{"compound": "Re2RbO4F7", "space_group": "P2/c, no. 13", "method": "r2SCAN+rVV10", "electrons per atom (filled shells, F 2p)": 5.5, "band centre from the valence band top (filled shells, F 2p) [eV]": -2.60}
{"compound": "Pd5SrSi3", "space_group": "Cmcm, no. 63", "method": "r2SCAN", "electrons per atom (filled shells, Pd 4d)": 9.3, "band centre from the Fermi level (filled shells, Pd 4d) [eV]": -3.69, "electrons per atom (filled shells, Si 3p)": 2.9, "band centre from the Fermi level (filled shells, Si 3p) [eV]": -3.64}
{"compound": "AlRhSrSi2", "space_group": "I-4m2, no. 119", "method": "r2SCAN", "electrons per atom (filled shells, Rh 4d)": 8.5, "band centre from the Fermi level (filled shells, Rh 4d) [eV]": -2.60, "electrons per atom (filled shells, Al 3p)": 2.2, "band centre from the Fermi level (filled shells, Al 3p) [eV]": -4.24, "electrons per atom (filled shells, Si 3p)": 3.2, "band centre from the Fermi level (filled shells, Si 3p) [eV]": -3.21}
{"compound": "C13H11Cl2N", "space_group": "P-1", "method": "r2SCAN+rVV10", "electrons per atom (filled shells, C 2p)": 2.8, "band centre from the valence band top (filled shells, C 2p) [eV]": -4.68, "electrons per atom (filled shells, H 1s)": 0.7, "band centre from the valence band top (filled shells, H 1s) [eV]": -4.93, "electrons per atom (filled shells, N 2p)": 3.6, "band centre from the valence band top (filled shells, N 2p) [eV]": -2.99}
{"compound": "InNa2O2F", "space_group": "Pmmn, no. 59", "method": "r2SCAN", "electrons per atom (filled shells, F 2p)": 5.8, "band centre from the valence band top (filled shells, F 2p) [eV]": -2.98}
{"compound": "Zr3MgN4", "space_group": "I4/mmm, no. 139", "method": "r2SCAN", "electrons per atom (filled shells, Zr 4d)": 2.4, "band centre from the Fermi level (filled shells, Zr 4d) [eV]": -4.30, "electrons per atom (filled shells, N 2p)": 4.3, "band centre from the Fermi level (filled shells, N 2p) [eV]": -4.65}
{"compound": "Pr3Si2O8Cl", "space_group": "C2/c", "method": "r2SCAN", "electrons per atom (filled shells, Pr 5d)": 1.1, "band centre from the valence band top (filled shells, Pr 5d) [eV]": -2.39, "electrons per atom (filled shells, Si 3p)": 0.8, "band centre from the valence band top (filled shells, Si 3p) [eV]": -3.53, "electrons per atom (filled shells, O 2p)": 5.0, "band centre from the valence band top (filled shells, O 2p) [eV]": -1.92}
{"compound": "Re2Ba6ON6", "space_group": "R-3, no. 148", "method": "r2SCAN", "electrons per atom (filled shells, Ba 5p)": 5.9, "band centre from the Fermi level (filled shells, Ba 5p) [eV]": -14.28, "electrons per atom (filled shells, Re 5d)": 4.8, "band centre from the Fermi level (filled shells, Re 5d) [eV]": -4.96, "electrons per atom (filled shells, O 2p)": 5.3, "band centre from the Fermi level (filled shells, O 2p) [eV]": -4.13}
{"compound": "TaRh3Sr8O16", "space_group": "I-4, no. 82", "method": "r2SCAN", "electrons per atom (filled shells, Rh 4d)": 7.0, "band centre from the Fermi level (filled shells, Rh 4d) [eV]": -3.15, "electrons per atom (filled shells, Ta 5d)": 2.5, "band centre from the Fermi level (filled shells, Ta 5d) [eV]": -5.13, "electrons per atom (filled shells, O 2p)": 5.1, "band centre from the Fermi level (filled shells, O 2p) [eV]": -3.17}
{"compound": "BaAgSeF", "space_group": "P4/nmm", "method": "r2SCAN", "electrons per atom (filled shells, F 2p)": 5.7, "band centre from the valence band top (filled shells, F 2p) [eV]": -4.95}
{"compound": "Al2Ca5Si3O14", "space_group": "C2/c, no. 15", "method": "r2SCAN", "electrons per atom (filled shells, Al 3p)": 0.7, "band centre from the valence band top (filled shells, Al 3p) [eV]": -5.09, "electrons per atom (filled shells, Si 3p)": 0.9, "band centre from the valence band top (filled shells, Si 3p) [eV]": -4.85, "electrons per atom (filled shells, O 2p)": 5.3, "band centre from the valence band top (filled shells, O 2p) [eV]": -2.84}
{"compound": "YbOsB2", "space_group": "Pnma", "method": "r2SCAN", "electrons per atom (filled shells, B 2p)": 2.4, "band centre from the Fermi level (filled shells, B 2p) [eV]": -4.45}
{"compound": "C7H6INO4S", "space_group": "P21/c", "method": "r2SCAN+rVV10", "electrons per atom (filled shells, N 2p)": 3.5, "band centre from the valence band top (filled shells, N 2p) [eV]": -4.14, "electrons per atom (filled shells, S 3p)": 1.5, "band centre from the valence band top (filled shells, S 3p) [eV]": -7.37, "electrons per atom (filled shells, I 5p)": 4.6, "band centre from the valence band top (filled shells, I 5p) [eV]": -1.29}
{"compound": "AuGaCl5", "space_group": "C2/c", "method": "r2SCAN+rVV10", "electrons per atom (filled shells, Au 5d)": 9.3, "band centre from the Fermi level (filled shells, Au 5d) [eV]": -3.76, "electrons per atom (filled shells, Ga 4s)": 0.9, "band centre from the Fermi level (filled shells, Ga 4s) [eV]": -9.38, "electrons per atom (filled shells, Ga 4p)": 1.5, "electrons per atom (filled shells, Cl 3p)": 5.4}
{"compound": "SrAl2", "space_group": "Imma", "method": "r2SCAN", "electrons per atom (filled shells, Al 3p)": 2.6, "band centre from the Fermi level (filled shells, Al 3p) [eV]": -2.53}
{"compound": "Ir5CuGa6", "space_group": "P2/m", "method": "r2SCAN", "electrons per atom (filled shells, Ir 5d)": 8.1, "band centre from the Fermi level (filled shells, Ir 5d) [eV]": -3.18, "electrons per atom (filled shells, Cu 3d)": 9.7, "band centre from the Fermi level (filled shells, Cu 3d) [eV]": -3.55, "electrons per atom (filled shells, Ga 4s)": 1.0, "band centre from the Fermi level (filled shells, Ga 4s) [eV]": -8.25}
{"compound": "InRh2", "space_group": "Pnma, no. 62", "method": "r2SCAN", "electrons per atom (filled shells, Rh 4d)": 8.3, "band centre from the Fermi level (filled shells, Rh 4d) [eV]": -2.14, "electrons per atom (filled shells, In 5s)": 1.0, "band centre from the Fermi level (filled shells, In 5s) [eV]": -6.43, "electrons per atom (filled shells, In 5p)": 2.0, "band centre from the Fermi level (filled shells, In 5p) [eV]": -3.59}
{"compound": "ThCe2S5", "space_group": "Pnma, no. 62", "method": "r2SCAN", "electrons per atom (filled shells, S 3p)": 4.6, "band centre from the valence band top (filled shells, S 3p) [eV]": -2.99}
{"compound": "Ag5Au5Sn2", "space_group": "C2/m", "method": "r2SCAN", "electrons per atom (filled shells, Ag 4d)": 9.9, "band centre from the Fermi level (filled shells, Ag 4d) [eV]": -4.81, "electrons per atom (filled shells, Au 5d)": 9.7, "band centre from the Fermi level (filled shells, Au 5d) [eV]": -4.62, "electrons per atom (filled shells, Sn 5s)": 1.7, "band centre from the Fermi level (filled shells, Sn 5s) [eV]": -7.41}
{"compound": "C2H6ClN5O4", "space_group": "P-1, no. 2", "method": "r2SCAN+rVV10", "electrons per atom (filled shells, N 2p)": 3.6, "band centre from the valence band top (filled shells, N 2p) [eV]": -5.84, "electrons per atom (filled shells, Cl 3p)": 1.4, "band centre from the valence band top (filled shells, Cl 3p) [eV]": -9.09}
{"compound": "Aurivillius-phase strontium bismuth niobium oxide", "space_group": "Cmc2_1, no. 36", "method": "r2SCAN", "electrons per atom (filled shells, O 2p)": 4.9, "band centre from the valence band top (filled shells, O 2p) [eV]": -2.22}
{"compound": "ScCrTaO6", "space_group": "P42nm", "method": "r2SCAN+U", "electrons per atom (filled shells, O 2p)": 4.9, "band centre from the valence band top (filled shells, O 2p) [eV]": -2.92}
{"compound": "ordered Ta0.5Nb0.5Ni2Ir", "space_group": "Amm2, no. 38", "method": "r2SCAN", "electrons per atom (filled shells, Ta 5d)": 4.0, "band centre from the Fermi level (filled shells, Ta 5d) [eV]": -3.68, "electrons per atom (filled shells, Nb 4d)": 4.3, "band centre from the Fermi level (filled shells, Nb 4d) [eV]": -3.47, "electrons per atom (filled shells, Ni 3d)": 8.8, "band centre from the Fermi level (filled shells, Ni 3d) [eV]": -2.22}
{"compound": "AlZn2Pd4Y", "space_group": "R-3m, no. 166", "method": "r2SCAN", "electrons per atom (filled shells, Al 3p)": 2.5, "band centre from the Fermi level (filled shells, Al 3p) [eV]": -3.74}